[rev-vdW-DF2] bare rutile TiO2(110), ordered monolayer of the thiol C11H24S (R-SH → RS* + H*, R = undecyl, H* on a surface anion) (remark: not checked against measurements; sensitive to the slab's thickness; a small difference, which magnifies errors; at one density or more, protons moved, so the layer isn't quite the equation's product): reaction energy ΔEr per molecule inserted into the monolayer (from 2.61 to 3.49 molecules/nm², negative if downhill) = -1.5 eV